gas-phase protolysis Rh(C2H4)2Cp + CH3CH2OH → Rh(CH3CH2O)(C2H4)2 + CpH / ωB97X-D3(BJ) / reaction entropy at 298 K and 1 bar 6.3 J/(mol K) / zero-point contribution to the reaction enthalpy -9.0 kJ/mol
AlTiN2 (space group I41/amd, tetragonal), nitrogen-vacancy-assisted migration of nitrogen-site iron, an ordered alloy / PBEsol on r²SCAN geometries (remark: not checked against measurements; a lower path may be missing; activation energies built on it missed their lab check) / migration barrier (in all three dimensions) 3.20 eV / top of the highest hop in which the guest moves (above the lowest guest-vacancy pair) 3.20 eV
niobium (211) (space group Im-3m, cubic), 16.2 Å slab, relaxed in the 1×1 cell, cut between atomic planes 1.35 Å apart, for the Nb atom 2.48 Å below the outermost atom / r2SCAN meta-GGA (remark: r2SCAN probably overstates the clean faces' magnetism) / outward displacement from the bulk site 0.00 Å / lateral displacement from the bulk site 0.08 Å / Bader charge 0.13 e / shortest Nb-Nb distance 2.613 Å
AlInP2 (space group P-4m2, tetragonal), Zr_Al center, with the pure elements as reservoirs / HSE06 hybrid DFT (remark: a hybrid suits this metal reservoir poorly; not checked against measurements) / formation energy with Fermi level in mid gap 0.55 eV / most stable charge with Fermi level in mid gap 1 e / formation energy with Fermi level at valence band top (charge +1) -0.58 eV / formation energy with Fermi level at valence band top (charge 0) 0.89 eV / formation energy with Fermi level at valence band top (charge -1) 3.02 eV
Au_Mo substitutional defect in amorphous Mo2C, mean over sites / RPBE on r²SCAN geometries (remark: not checked against measurements; a learned potential made the glass; some hops end in hardly any well; some hops differ from the host atom's; sites were chosen for an easy hop of the host's atom) / activation energy of the vacancy hop relative to Mo's own (barrier difference less binding) -1.15 eV
Ni substituting for Al at the Σ5 (310)[001] symmetric tilt grain boundary in L12 Al3Sc, 1.89 solute atoms per nm² / r²SCAN + Landauer transport (remark: this method missed its lab check on pure metals' clean boundaries; may not be converged) / specific resistance added to the clean boundary's 0.16 fΩ m² / specific resistance 1.95 fΩ m² / mean electron reflection probability 53.0 % / Landauer conductance per area 0.2715 ×10¹⁵ S/m²
Ir(111)/Pca2_1-Hf0.5Zr0.5O2(111)/Ir(111) junction in short circuit, 10 cation planes thick, ordered alloy, fcc Ir strained to fit the film, abrupt single-domain model, polarization counted from cubic fluorite, planes counted from the interface that the polarization points away from / r²SCAN+rVV10 (remark: not checked against measurements) / out-of-plane polar cation-anion offset in cation plane 7 0.17 Å / out-of-plane polar cation-anion offset in cation plane 8 0.17 Å / out-of-plane polar cation-anion offset in cation plane 9 0.17 Å / out-of-plane polar cation-anion offset in cation plane 10 0.23 Å
gas-phase dissociation W(CO)4(PMe3)⁺ → W(CO)3(PMe3) + CO⁺ / ωB97M-V//ωB97X-D3(BJ) (remark: not checked against measurements; far from the other functionals) / dissociation energy at 0 K 9.13 eV
non-crystalline In–Ga–Zn oxide with [In]:[Ga]:[Zn] = 5:1:3, O atom (bonded to 4 In at 2.12 to 2.41 Å), defect-free, quenched sample 6 / r²SCAN with semicore states (remark: such values missed their lab check; a learned potential made the glass; the sign means little, as η is near 1) / quadrupole coupling C_Q of ¹⁷O -2.64 MHz
gaseous Te(OMe)2, name: dimethoxotellurium / binary-encounter-Bethe (BEB) theory on G0W0 levels//ωB97X-D3(BJ) (remark: this method missed its lab check) / peak total electron-impact ionization cross section 14.7 Å²
clean AlSb(110), reaction Ga(C2H5)3(g) → Ga(C2H5)2* + C2H5* (dissociative adsorption; Ga(C2H5)2 goes to the Sb atom and C2H5 to the Al atom) at two bonded surface atoms (bare Al and bare Sb), 1.61 nm² cell / r²SCAN+rVV10 / zero-point correction to the activation barrier (from the adsorbed state) -0.02 eV / zero-point correction to the transition-state energy (relative to the separated reactants) 0.02 eV / zero-point correction to the adsorption energy before reaction 0.04 eV / zero-point correction to the reaction energy (from the separated reactants to the product) 0.00 eV
Si(100)-2×1 surface saturated with H–Si–Si–OH dimers, all oriented the same way within a row, C atom (in a molecule with no bond to the surface; bonded to 3 F and C) of intact adsorbed CF3COOH, coverage 0.85 per nm² / PBEsol ΔSCF on r²SCAN+rVV10 geometries (remark: not checked against measurements; the surface is metastable, as it has a lower form; at best metastable, as a reacted form is lower; less sure, as electrons probably drifted into a level that the hole pulls down) / core-level C 1s binding-energy shift (relative to C bonded to 3 F and C in gaseous CF3COOH) -1.67 eV
amorphous HfO2/amorphous InGaZn4O7 heterostructure, In on Hf's site (charge -1; 0.6 Å into the amorphous HfO2 from the interface; nearest its centre are In at 0.0 Å, O at 2.0 Å and O at 2.0 Å) in a stack / PBEsol on HSE06 geometries (remark: atoms' shifts narrowly missed their lab check; one small model of the interface) / initial-state O 1s binding-energy shift caused by the defect (one atom 3.6 Å from the defect's centre, the higher in value of 2 sorts there) -0.11 eV / initial-state Zn 2p binding-energy shift caused by the defect (one atom 3.6 Å from the defect's centre) 0.02 eV / initial-state Hf 4f binding-energy shift caused by the defect (one atom 3.7 Å from the defect's centre) -0.23 eV / initial-state O 1s binding-energy shift caused by the defect (one atom 3.7 Å from the defect's centre) -0.02 eV
the aqueous cleavage of the Ti-O bond of Ti(OSiH3)2(OH)-OSiH3 (a cluster model of a silicate of Ti) by HF with H3O⁺, 3 further explicit waters, etchant at 1 mol/L, its parts already together, a path on which the metal first binds the new group / PBE0-D3(BJ)/SMD//B3LYP-D4 (remark: this method missed its lab check; in ωB97M-V/SMD it lies below a neighboring minimum, so is no barrier from that side; includes the metal's uptake of water; the metal may hold too few waters; forms with a further bridge, which can be much lower, were left out) / Gibbs energy of the second transition state relative to the separated reactants (H transfer, 25 °C) -16.2 kJ/mol
hydroxylated wurtzite ZnO(0001) with a bridging OH density of 5.6 × 10¹⁴ cm⁻², surface Zn atom (bonded to 4 O; 1.3 Å below the adsorbate-free surface's top heavy atom; one of 2 alike) beside intact adsorbed H2O, coverage 0.92 per nm² / HSE06 ΔSCF on r²SCAN+rVV10 geometries (remark: the slab has an unscreened polarization field; the slab's own field lowers the top's lines by roughly 0.2 eV against the substrate's; a bond of the surface opens) / core-level Zn 2p3/2 binding-energy shift (relative to the substrate's own line) 0.50 eV
iridium (space group Fm-3m, cubic), (111) cleavage through a layer of substitutional Ge on Ir sites, 3.91 Ge per nm² or 1 per 4 primitive cells of the plane, neutral cell, cut between atomic planes 2.22 Å apart / r²SCAN+rVV10 on r²SCAN geometries (remark: not checked against measurements) / change in the rigid work of separation per Ge atom (from the pure crystal's) -1.04 eV / peak traction (in rigid separation, estimated at r2SCAN's peak opening) 39.1 GPa / relative change in the peak traction (from the pure crystal's, estimated at r2SCAN's peak opening) -13.3 %
reaction Zr(C2H5)Br3* → ZrBr3* + C2H5* on Al-terminated D0₂₃-ZrAl3(110) / harmonic transition-state theory on r²SCAN+rVV10//rev-vdW-DF2 (remark: the same calculation in rev-vdW-DF2 missed its lab check on barriers) / log10 of the forward rate constant in s⁻¹ (200 °C) 7.6 / log10 of the forward rate constant in s⁻¹ (300 °C) 8.7 / log10 of the forward rate constant in s⁻¹ (400 °C) 9.5 / log10 of the backward rate constant in s⁻¹ (300 °C, per site at unit coverages) 11.6
the aqueous oxidation of the Ge-Ge bond of GeH(GeH3)(OH)-GeH3 (a cluster model of germanium) by H2O2 with HCl, 3 further explicit waters, etchant at 1 mol/L, its parts already together, multistep oxidation / LC-ωPBE-D3(BJ)/SMD//B3LYP-D4 (remark: this method missed its lab check; the change with temperature is unreliable; ωB97M-V's barriers for Ge and SiGe are far above those from measured etch rates) / log10 of the Eyring rate per bond in s⁻¹ (80 °C, 1 mol/L of preassociated etchant) -9.5
alpha-phase Al2O3 with a clean exposed (1-102) plane, ordered monolayer of the amine C12H27N (R-NH2 → RNH2*, R = dodecyl), 4.11 molecules per nm², 1 per cell / r²SCAN+rVV10 on rev-vdW-DF2 geometries (remark: this kind of calculation missed its lab check; such changes were mostly too negative) / change in work function on coating (the step in the vacuum level, with no band bending) -2.18 eV
reaction Ni(CH2CHCH2)(Cp)* → Ni(CH2CHCH)(Cp)* + H* on Al/Ni-terminated NiAl(110) precovered with 22.4 Ni per nm², 0.94 nm² cell / optB88-vdW//rev-vdW-DF2 (remark: the same calculation in rev-vdW-DF2 missed its lab check on clean surfaces' barriers; the surface itself rearranges; the layer rearranges into a higher form than its reference, and a lower one may exist; the clean surface was searched harder than the layer; only an estimate, as no saddle converged; it binds differently on the clean surface) / energy of the transition state less that on the clean surface, both relative to the gas -3.01 eV
Ti-site Zr at the (113) twin boundary in the C54 phase of TiSi2, substituting for Ti 0.5 Å from the boundary plane, one solute atom per 0.72 nm², with a the shortest axis and c the longest / r2SCAN meta-GGA (remark: not checked against measurements) / segregation energy from a substitutional site in bulk TiSi2 (negative if bound) -0.44 eV
luzonite AlGa3As4 (space group P-43m, cubic), Ag_Ga center, an ordered alloy, with the pure elements as reservoirs / rev-vdW-DF2 with HSE06 band edges (remark: not checked against measurements) / formation energy with Fermi level in mid gap 2.09 eV / most stable charge with Fermi level in mid gap -1 e
zirconium silicate (space group I41/amd, tetragonal), Au_i center, with the pure elements as reservoirs / HSE06 hybrid DFT (remark: a lower state may be missing; not checked against measurements) / formation energy with Fermi level in mid gap 6.52 eV / most stable charge with Fermi level in mid gap 1 e / formation energy with Fermi level at valence band top (charge +3) 0.39 eV / formation energy with Fermi level at valence band top (charge +2) 1.64 eV / formation energy with Fermi level at valence band top (charge +1) 3.29 eV
hexagonal lanthanum oxide (space group P-3m1, trigonal), Zr_La-V_O associate, in its lowest form at each charge / HSE06 hybrid DFT (remark: the supercell may bias an open shell's anisotropy; its two charges lie on unlike sites or axes; not checked against measurements) / transition level above the valence band top at a hydrostatic volume change of -1.5% (+2/+1) 4.194 eV / transition level above the valence band top at a hydrostatic volume change of +1.5% (+2/+1) 4.099 eV / transition level above the valence band top at -2% biaxial strain in the (001) plane (+2/+1) 4.381 eV / transition level above the valence band top at -1% strain under uniaxial stress along [100] in the most favourable orientation (+2/+1) 4.102 eV / transition level above the valence band top at +1% strain under uniaxial stress along [100] in the most favourable orientation (+2/+1) 4.095 eV